{"formula": "polar orthorhombic HfO2", "sg": "Pca21", "case": "Ta interstitial, in the lowest form on its migration path", "xc": "r2SCAN", "remark": "depends on the cell's size; a rival form or path lies close; not checked against measurements", "relaxation volume ΔV_rel of the +2 charge state, Fermi energy at the valence band edge [Å3]": 18.5, "relaxation volume for q = +2, EF at the CBM [Å3]": 22.0}
{"formula": "hydroxylated wurtzite ZnO(0001) (5.6 bridging OH/nm²)", "case": "band of the antisymmetric Si-C stretch of CH3 bonded to Si (mixed with the rock of CH3 bonded to Si; one mode per cell) at the reacting site after the step O-H* + SiMe3(NMe2) → O-SiMe3* + HNMe2, 1.1 nm² cell", "xc": "PBEsol", "remark": "the slab has an unscreened polarization field; the product may have lower forms", "average length of the stretching bonds [Å]": 1.883}
{"formula": "H-decorated O vacancy near the interface of amorphous Al2O3 on amorphous In3GaZn2O8", "case": "2.6 Å into the amorphous In3GaZn2O8 from interface 1", "xc": "r2SCAN", "remark": "one site in one model; one charge is only metastable; the passivant doesn't stay bonded at the defect; includes a wider rearrangement of the stack; its depth differs with its charge; the same calculation in HSE06 missed its lab check", "Et − Ev (+3/+2), a-In3GaZn2O8 [eV]": 2.27}
{"formula": "CsCl-type OsAl(110) roughened by a half-monolayer strip of its own atoms between two straight steps", "case": "steps about 12.7 Å apart, 76 Å² surface cell", "xc": "r²SCAN + Boltzmann transport", "remark": "this method missed its lab check on pure metals; the bare face reconstructs in a wider cell", "1 - p (0 for a specular surface)": 0.704, "excess resistivity × film thickness per surface, thick-film limit, mean over current directions [μΩ cm nm]": 7.70, "per-surface coefficient of the 1/thickness term in thick-film resistivity along [001], parallel to the step edges [μΩ cm nm]": 1.80, "surface-scattering resistivity × thickness per surface of a thick film, for transport across the steps along [1-10] [μΩ cm nm]": 13.64}
{"formula": "copper impurity at the (10-13)[1-210] symmetric tilt boundary in hexagonal close-packed ruthenium", "case": "one solute atom per 0.67 nm²", "xc": "RPBE", "remark": "the same calculation in r2SCAN missed its lab check", "E_seg at the most favorable segregation site, relative to a substitutional site in bulk Ru (negative if bound) [eV]": -0.56}
{"formula": "Co-doped polar orthorhombic HfO2 (Pca2₁) with Co on 9.38% of cation sites and charge-compensating vacancies on 4.69% of O sites", "case": "stress-free, one quasi-random Hf29Co3O61 cell, single domain, axis 1 the long one and 3 along the polarization as counted from fluorite", "xc": "HSE06", "remark": "not checked against measurements", "d33 [pm/V]": -1.4, "d31 [pm/V]": 0.5, "d32 [pm/V]": -1.9, "d15 [pm/V]": 2.3, "d24 [pm/V]": 11.9, "effective thin-film piezoelectric constant d33,f, clamped in plane, along c [pm/V]": -1.94}
{"formula": "underdense amorphous InGaZnO4 of density 4.75 g/cm³", "case": "H atom (neighbours In at 1.71 Å (which has 3 O); nearest O at 3.06 and 3.21 Å) at an O vacancy holding two H (charge 0; as two H on metals; the missing O was bonded to 2 In and 1 Zn; nearest metals In at 2.1 Å, In at 2.5 Å, Zn at 2.5 Å, Zn at 2.6 Å and Zn at 3.7 Å)", "xc": "LAK on r²SCAN geometries", "remark": "such values missed their lab check, which had only other elements; a learned potential made the glass", "²H quadrupole coupling constant C_Q [MHz]": 0.066, "η (EFG)": 0.04}
{"formula": "Ni2Al3", "sg": "P-3m1", "case": "W on Al's site, the 2d Al site", "xc": "PBEsol + defect scattering theory", "remark": "not checked against measurements", "orientationally averaged specific residual resistivity (dilute limit) [μΩ cm per at.%]": 36.8}
{"formula": "MoSi2", "sg": "I4/mmm", "case": "freestanding 1.06-nm-diameter nanowire oriented along the [100] direction, 21 atoms per repeat, as Mo7Si14, 300 K, current along the wire", "xc": "PBEsol on rescaled r²SCAN geometries", "remark": "not checked against measurements; functionals differ widely on its moments; its moments gain little, and may vanish with more k-points", "ballistic-limit conductance (chemical potential shift Δμ = -0.2 eV) [G₀]": 8.40, "ballistic-limit conductance (chemical potential shift Δμ = -0.1 eV) [G₀]": 7.57, "ballistic-limit conductance (chemical potential shift Δμ = +0.1 eV) [G₀]": 5.42, "ballistic-limit conductance (chemical potential shift Δμ = +0.2 eV) [G₀]": 5.57}
{"formula": "amorphous Al2O3 with 7.2 OH per 100 Å² of surface", "case": "reaction O-H* + MoO2Cl2 → O-MoO2Cl* + HCl at a full inhibitor layer of ethanethiol (bound by EtSH + OH* → C2H5S* + H2O; 4.5 per nm²), less one molecule per cell,, 1.11 nm² cell, gas at 10 Pa", "xc": "transition-state theory on HSE06-D3(BJ)//r²SCAN+rVV10", "remark": "not checked against measurements; one patch of a glass that a learned potential made; the slab has a lower form; with estimated vibrations", "Arrhenius activation energy referenced to the adsorbed state at 400 °C [eV]": 0.59, "log10 of the rate constant from the adsorbed state in s⁻¹ at 400 °C": 8.8, "log10 of the backward rate constant (s⁻¹) at 400 °C": 10.6, "log10 γ (γ = reaction probability per collision) at 400 °C": -0.2}
{"formula": "CF4 adsorbed on Ir(111)", "xc": "r²SCAN+rVV10//rev-vdW-DF2", "remark": "the same calculation in rev-vdW-DF2 missed its lab check", "ΔE_ads (negative for stable adsorption) [eV]": -0.25, "reaction energy to form it from the gases HF, CH4 and H2 [eV]": 2.28}
{"formula": "amorphous SiO2 with 4.1 OH per nm²", "case": "reaction O-H* + SiMe2(nBu)(NMe2) → O-SiMe2(nBu)* + HNMe2 (SiMe2(nBu)(NMe2) = butyl(dimethylamino)dimethylsilane), 1.45 nm² cell", "xc": "HSE06-D3(BJ)//r²SCAN+rVV10", "remark": "not checked against measurements; one patch of a glass that a learned potential made; the slab has a lower form", "reaction energy between isolated reactants and isolated products [eV]": -1.29}
{"formula": "adsorbate-free W(110)", "case": "C atom (in C8H8O2Ru; bonded to O and Ru, and to 3 W of the surface; one of 2 alike) of reacted tricarbonyl(1,3-cyclohexadiene)ruthenium (split into C8H8O2Ru (on W) and CO (on W)), coverage 0.88 per nm²", "xc": "RPBE ΔSCF on r²SCAN+rVV10 geometries", "remark": "its lab check passed, but had no case like this; other products may be lower", "carbon 1s electron binding energy below the Fermi level after calibration against a single experimental peak [eV]": 284.59}
{"formula": "Al-terminated θ-CuAl2(110) / Si-terminated fluorite NiSi2(111) junction", "case": "listed from the bottom up, matched at 4:7 surface cells, strained by up to 2.5%, each crystal's close-packed rows turned from the last one's by 9°", "xc": "RPBE", "remark": "the same calculation in r2SCAN missed its lab check; an idealized interface; a lower structure may exist", "adhesion energy of NiSi2 on CuAl2 [J/m^2]": 1.22}
{"formula": "clean RuAl(110) surface", "case": "C atom (bonded to 3 C and Ru; one of 2 alike) of intact adsorbed tricarbonyl(2,3-dimethylbutadiene)ruthenium, coverage 1.00 per nm²", "xc": "r²SCAN ΔSCF on r²SCAN+rVV10 geometries", "remark": "its lab check passed, but had no case like this; at best metastable, as a reacted form is lower; a charge-transfer final state, so the main line may lie higher", "carbon 1s electron binding energy below the Fermi level after calibration against a single experimental peak [eV]": 284.61}
{"formula": "gaseous Si(vinyl)Cl3", "case": "name: trichloro(vinyl)silane", "xc": "r²SCAN-D4//ωB97X-D3(BJ)", "remark": "not checked against measurements", "vertical ionization energy [eV]": 10.31, "AIE [eV]": 9.84, "electron affinity E(optimized neutral) − E(optimized anion) [eV]": 0.53, "anion vertical detachment energy [eV]": 2.55}
{"formula": "isolated neutral Si–Co atom pair", "case": "lowest electronic state found, relative to the separate atoms", "xc": "scalar-relativistic CCSD(T)", "remark": "not checked against measurements", "potential energy of interaction with the atoms 1.1 Å apart [eV]": 31.87, "potential energy of interaction with the atoms 1.2 Å apart [eV]": 19.36, "potential energy of interaction with the atoms 1.3 Å apart [eV]": 11.53, "potential energy of interaction with the atoms 1.4 Å apart [eV]": 6.491, "potential energy of interaction with the atoms 1.5 Å apart [eV]": 2.988, "potential energy of interaction with the atoms 1.6 Å apart [eV]": 0.602}
{"formula": "Pd_4 on Si(111) terminated with 1 ML CH3, counted as one CH3 per top Si atom", "case": "lowest form found, unreacted with the surface", "xc": "rev-vdW-DF2", "remark": "the same calculation in r2SCAN+rVV10 missed its lab check; may include a change of the surface itself; an atom lies within the surface; includes the cost of raising sunken adatoms to the surface; a much lower form may have been missed; rests on an intact structure that is metastable against reacting with the surface", "energy gain per atom on clustering of isolated adatoms (positive if clustering is favourable) [eV]": -1.13, "E_(N−1) + E1 − EN (adsorbed clusters and isolated adatom) [eV]": -0.48}
{"formula": "polar orthorhombic (Pca21) ZrO2 with Ce on 25% of the cation sites", "case": "stress-free, one quasi-random Zr24Ce8O64 cell, uniform polarization reversal through the tetragonal structure", "xc": "r2SCAN", "remark": "the same calculation in r2SCAN+rVV10 missed its lab check; the polar phase is strongly distorted; real films switch at far lower fields", "intrinsic coercive field from max. dE/dP along the path, forward switching [MV/cm]": 3.1, "intrinsic coercive field for backward switching, from the steepest slope of the energy path [MV/cm]": 4.1}
{"formula": "AlAs", "sg": "F-43m", "case": "ISF lying in the (111) plane, under 3% tensile strain along the plane's normal, counting the work against that constant stress", "xc": "HSE06 on r²SCAN geometries", "remark": "not checked against measurements", "fault energy per unit area [mJ/m²]": 15.8}
{"formula": "Sn2Au7Cs4", "sg": "R-3m", "case": "r2SCAN structure", "xc": "PBEsol", "average Fermi velocity [×10⁵ m/s]": 5.50}
{"formula": "ligand substitution [Ni(H2O)6]²⁺ + CHN4⁻ ⇄ [Ni(CHN4)(H2O)5]⁺ + H2O in aqueous medium", "case": "ligand, in any protonation state: tetrazolate", "xc": "LC-ωPBE-D3(BJ)/SMD//B3LYP-D4 with no outer waters", "remark": "the same calculation in ωB97M-V/SMD missed its lab check; the method's mean absolute error on like measurements is 8.8 log units", "log10 of the stability constant at 25 °C": 8.5}
{"formula": "wurtzite AlN with B on 25% of the cation sites, with the dopants filling adjacent basal planes in turn", "case": "stress-free, Al36B12N48 cell, uniform polarization reversal through the layered hexagonal structure", "xc": "r2SCAN", "remark": "the same calculation in r2SCAN+rVV10 missed its lab check; real films switch at far lower fields", "intrinsic coercive field from max. dE/dP along the path, forward switching [MV/cm]": 58.1, "intrinsic coercive field for backward switching, from the steepest slope of the energy path [MV/cm]": 58.0}
{"formula": "unimolecular gas-phase decomposition of the rearranged TiHF3 monocation to TiHF2⁺ + F", "xc": "ωB97M-V//ωB97X-D3(BJ)", "remark": "not checked against measurements", "reaction energy for dissociation at 0 K [eV]": 5.50}
{"formula": "(Y, Ta) co-doped BaTiO3 perovskite (1 Y and 1 Ta on Ti sites per 8 f.u.)", "case": "lowest arrangement found, stress-free, space group Cm, pseudocubic axes a ≤ b ≤ c", "xc": "LDA", "remark": "the same calculation in PBEsol on the r2SCAN+rVV10 structure missed its lab check", "ion-clamped dielectric constant in the a direction": 5.62, "bb component of the electronic dielectric tensor": 5.62, "ε∞ along c": 5.31}
{"formula": "clean CoSi2(111) surface with Si–Co–Si trilayer termination", "case": "surface Co atom (bonded to 7 Si, and to Cl of the adsorbate; 0.5 Å below the adsorbate-free surface's top heavy atom; one of 2 alike) beside reacted Cl2 (split into 2 × Cl (on Co and Si)), coverage 0.91 per nm²", "xc": "r²SCAN+rVV10", "remark": "other products may be lower", "minimum bond distance r_min(Co–Si) [Å]": 2.29, "largest bond length d(Co–Si) [Å]": 2.38, "r(Co_surf–Cl_ads) [Å]": 2.41}
{"formula": "amorphous phase of In-Ga-Zn-O with 1:3:6 cation stoichiometry", "case": "O atom (bonded to 4 Zn; 3.81 Å from the defect) at interstitial H (charge +1; as a hydroxyl; nearest metals Zn at 2.5 Å, In at 2.5 Å, Zn at 2.8 Å, In at 2.8 Å and Zn at 2.8 Å)", "xc": "HSE06 on r²SCAN geometries", "remark": "such values missed their lab check; a learned potential made the glass", "oxygen-17 quadrupolar coupling C_Q [MHz]": -2.33}
{"formula": "HfN", "sg": "Fm-3m", "case": "Mn migration by the vacancy mechanism, on N's site, paired with a vacancy of N", "xc": "PBEsol on r²SCAN geometries", "remark": "not checked against measurements", "solute–vacancy binding enthalpy at 0 K (positive when the pair is bound) [eV]": 0.10}
{"formula": "Cl/Mo(100) with 15.2 Cl atoms nm⁻² adsorbed on the originally clean surface", "case": "removal of one surface atom as MoCl5(g), 0.79 nm² cell", "xc": "r²SCAN+rVV10", "remark": "not checked against measurements; a rebuilt layer, which a real surface needn't reach; an upper bound; r2SCAN+rVV10's magnetism here may be an artefact", "E_removal (easiest site found, any ligands from the surface) [eV]": 1.69}
{"formula": "gaseous ClF2⁻", "case": "singlet, anion of: chlorine difluoride", "xc": "ωB97X-D3(BJ)", "ω_1 (harmonic, 4 modes in ascending order) [cm^-1]": 295, "ω_2 (harmonic, 4 modes in ascending order) [cm^-1]": 295, "ω_3 (harmonic, 4 modes in ascending order) [cm^-1]": 451, "ω_4 (harmonic, 4 modes in ascending order) [cm^-1]": 466}
{"formula": "the aqueous conversion of [Co(C2H7NO)(H2O)4]²⁺ (octahedral, quartet, ligand bound by 1 alcohol OH and 1 amine N, protonated at coordinated alcohol O) to [Co(C2H7NO)(H2O)5]²⁺ (octahedral, quartet, ligand bound by 1 amine N, protonated at alcohol O)", "case": "balanced by liquid water; ligand, in any protonation state: ethanolamine", "xc": "PBE0-D3(BJ)/SMD//B3LYP-D4 with no outer waters", "remark": "not checked against measurements", "standard-state Gibbs free energy change (25 °C) [kJ/mol]": 19.9}
{"formula": "4H-SiC", "case": "substitutional Mg impurity at the Si site, on the 2a site with 4 C neighbours at a mean 1.88 Å", "xc": "HSE06", "remark": "the host's gap may be too narrow", "(1+/0) defect level above the top of the valence band [eV]": 0.29, "(1+/0) defect level below the bottom of the conduction band [eV]": 2.85}